Simulation summary

| Compound | Space group | measured | Theory | Bulk modulus [GPa] |
|---|---|---|---|---|
| triclinic Y7Mn8SbTe8O48 | P-1 | - | r2SCAN+U | 150 |
| orthorhombic Ca2MoO4 | Pbca | - | r2SCAN+U+rVV10 | 146 |
| monoclinic MgHfAu4 | C2/m | - | r2SCAN meta-GGA | 134 |
| β-vanadium(V) oxide | P21/m | V2O5 (Pmmn): bulk modulus 50 GPa | r2SCAN+D4 | 59 |
| tetragonal gadolinium oxytelluride | I4/mmm | - | r2SCAN meta-GGA | 82 |
| orthorhombic TiCuAl | Imma | - | DFT (PBEsol) | 135 |
| tetrarooseveltite (bismuth arsenate) | - | - | r2SCAN meta-GGA | 143 |
| tetragonal CuBe2GaS4 | I-42m | - | r2SCAN meta-GGA | 92 |
| triclinic Hg16Cd15PdO16Se16 | P1 | - | r2SCAN meta-GGA | 57 |
| hexagonal Nd2RhSi3 | P6/mmm | - | r2SCAN+rVV10 | 108 |
| trigonal Li3Ni4Sn2 | P-3m1 | - | r2SCAN meta-GGA | 97 |
| orthorhombic Ca3Mn2O7 | Cmc21 | - | r2SCAN meta-GGA | 168 |
| triclinic NiGa11Se30 | P1 | - | r2SCAN+rVV10 | 21 |
| orthorhombic Mn2CoB2 | Cmmm | - | r2SCAN meta-GGA | 219 |
| monoclinic HfTi2N2 | C2/m | - | r2SCAN meta-GGA | 222 |
| monoclinic Sc8C2N3 | C2/m | - | r2SCAN meta-GGA | 124 |
| hexagonal Mg2IrSn | P63/mmc | - | DFT (PBEsol) | 102 |
| cubic RuSn | P213 | - | r2SCAN meta-GGA | 169 |
| La4Au2O | Fd-3m | - | r2SCAN+rVV10 | 69 |
| tetragonal Ta4MoMn | P4/mmm | - | r2SCAN meta-GGA | 229 |
| orthorhombic CeNi2GeN | Cmcm | - | r2SCAN meta-GGA | 168 |
| ScGe3 | Cmcm | - | DFT (PBEsol) | 89 |
| tetragonal Hf5Sb9 | P4/n | - | r2SCAN meta-GGA | 92 |
| orthorhombic Mg2ZnSe2S | Cmc21 | - | r2SCAN+rVV10 | 59 |